[r2SCAN+rVV10] ZrO₂(1̄11) (monoclinic, hydroxylated, bridging OH at 4.5 nm⁻²), F atom (in C2F3O2; bonded to C, and to Zr of the surface) of reacted CF3COOH (split into C2F3O2 (on Zr) and H (on O)), θ = 0.75 nm⁻² (remark: other products may be lower): F–C bond length = 1.38 Å, F–Zr bond length to the surface = 2.59 Å, perpendicular height above the outermost heavy atom of the adsorbate-free substrate = 0.9 Å
[r2SCAN+rVV10] clean Co(0001), F atom (bonded to C; one of 6 alike) of intact adsorbed hexafluorobutadiene, θ = 1.19 nm⁻²: F–C bond length = 1.35 Å, perpendicular height above the outermost heavy atom of the adsorbate-free substrate = 2.9 Å
[r2SCAN+rVV10] OH-terminated amorphous SiO₂ (4.1 OH nm⁻²), F atom (in C2F3O2; bonded to C; one of 3 alike) of the adsorbed product of the step OH* + CF3COOH → O2CCF3* + H2O, θ = 0.69 nm⁻² (remark: one small patch, and a learned potential made the glass; the surface is metastable, as it has a lower form; the product may have lower forms): F–C bond length = 1.33 Å, perpendicular height above the outermost heavy atom of the adsorbate-free substrate = 1.8 Å
[r2SCAN+rVV10] bare m-HfO₂(1̄11) surface, F atom (bonded to C; one of 3 alike) of intact adsorbed CF4, θ = 0.76 nm⁻²: F–C bond length = 1.31 Å, perpendicular height above the outermost heavy atom of the adsorbate-free substrate = 3.3 Å
[r2SCAN+rVV10] hydroxylated anatase TiO₂(001) surface (4.7 terminal OH/nm²), F atom (in C2F3O2; bonded to C; one of 3 alike) of the adsorbed product of the step OH* + CF3COOH → O2CCF3* + H2O, θ = 0.78 nm⁻² (remark: the real surface's full reconstruction is left out; the product may have lower forms): F–C bond length = 1.33 Å, perpendicular height above the outermost heavy atom of the adsorbate-free substrate = 2.8 Å
[r2SCAN+rVV10] pristine α-Al₂O₃(0001), F atom (in C5HF6O2; bonded to C; one of 6 alike) of reacted hexafluoroacetylacetone (enol) (split into C5HF6O2 (on Al) and H (on O)), θ = 0.73 nm⁻² (remark: other products may be lower): F–C bond length = 1.33 Å, perpendicular height above the outermost heavy atom of the adsorbate-free substrate = 2.8 Å
[r2SCAN] 4H-SiC (P63mc), interstitial F, 4H polytype, charge +1, Cs symmetry: bond length r(F–C) in the defect centre = 1.489 Å, net integrated spin magnetization = 0 μB
[r2SCAN+rVV10] Mo(110) surface with a 1/2 ML (2×1) oxygen overlayer in threefold sites, F atom (in C2F3O2; bonded to C; one of 3 alike) of reacted CF3COOH (split into C2F3O2 (on Mo) and H (on Mo)), θ = 0.89 nm⁻² (remark: other products may be lower): F–C bond length = 1.32 Å, perpendicular height above the outermost heavy atom of the adsorbate-free substrate = 4.0 Å